First-principles data

When AuAlTe2 in Pccm is calculated with r2SCAN+rVV10, the hole mass (along c) is 0.34 m_e, the hole mass (along a) is 0.60 m_e and the hole mass (along b) is 1.1 m_e. When C18H20Cl6N2Si2 in P-1 is calculated with r2SCAN+rVV10, the computed band gap is 3.3 eV. When CsAlS3 in Cc is calculated with r2SCAN+rVV10 shifted to the HSE06 gap, the refractive index at 589 nm (at 6° from a) is 1.92, the refractive index at 589 nm (along b) is 1.97 and the refractive index at 589 nm (nearly perpendicular to the ab plane) is 2.12. When Cs3Ca2PuO6 in C2/m is calculated with hybrid DFT (HSE06), the computed least direct gap is 2.97 eV. We ran DFT (r2SCAN) on MnCoPdGa in F-43m and found that its site moments (Mn) is 3.68 μB, its site moments (Co) is 1.48 μB, its site moments (Pd) is 0.23 μB and its site moments (Ga) is -0.08 μB. When Y5Bi2Sb2 in Cmce is calculated with r2SCAN+rVV10, the sizes of spin moments (with spin-orbit coupling, Y) is 0.24 μB and the net spin moment (with spin-orbit coupling) is 2.44 μB per formula unit. We ran DFT (r2SCAN) on Ru-99 Mossbauer data on Y2Ru2Al in Cmce and found that its isomer shift against Ru metal (Ru) is -0.05 mm/s, its quadrupole coupling (Ru) is -1.30 mm/s, its field gradient Vzz (Ru) is -16.8 ×10²¹ V/m² and its field gradient's asymmetry (Ru) is 0.17. We ran r2SCAN+rVV10 on In4Te3Se in Pmn21 (remark: elastically unstable) and found that its elastic constant (C44) is -6.0 GPa, its elastic constant (C55) is 3.9 GPa and its elastic constant (C66) is -8.8 GPa.